- Nb6AlSb(321) surface [Pm-3]: r2SCAN meta-GGA specific surface energy 2.2 J/m2
- Pd7Se4(100) surface [P2_12_12]: r2SCAN meta-GGA specific surface energy 0.9 J/m2
- Mg2HgTe3(010) surface [Imm2]: r2SCAN meta-GGA specific surface energy 0.3 J/m2
- Zr2Co6C [Fm-3m], (111) surface: r2SCAN meta-GGA specific surface energy 2.3 J/m2
- AgZn2InSe4 [I-42m], (001) surface: r2SCAN meta-GGA specific surface energy 0.5 J/m2
- MgHg4Se5 [I-4], (100) surface: r2SCAN+rVV10 specific surface energy 0.3 J/m2
- NbO(PO4) [Cc], (010) surface: r2SCAN meta-GGA specific surface energy 1.3 J/m2
- Mg4TeSe3 [R3m], (11-23) surface: r2SCAN+rVV10 specific surface energy 0.7 J/m2
- YSbSe3(001) surface [P2_1/m]: r2SCAN meta-GGA specific surface energy 0.0 J/m2
- LaAlGe [I41md], (101) surface: r2SCAN meta-GGA specific surface energy 1.1 J/m2
- defect chalcopyrite ZnGa2S4 [I-4], (101) surface: r2SCAN meta-GGA (remark: may be polar) specific surface energy 0.6 J/m2
- Ni2GaS3 [Cc], (001) surface: r2SCAN meta-GGA specific surface energy 0.6 J/m2
- B2 ScPt(111) surface: DFT (PBEsol) specific surface energy 1.5 J/m2
- BaZrTeO6(10-13) surface [P-31c]: r2SCAN meta-GGA (remark: may be polar) specific surface energy 1.0 J/m2
- BaCdSe2(112) surface [Pnma]: r2SCAN+rVV10 specific surface energy 0.7 J/m2
- BaSiP2(111) surface [C2/c]: r2SCAN meta-GGA specific surface energy 0.7 J/m2
- Mn7Ni9(110) surface [I4/mmm]: r2SCAN meta-GGA specific surface energy 2.5 J/m2
- MgCd2S3(100) surface [Cmc2_1]: r2SCAN meta-GGA specific surface energy 0.5 J/m2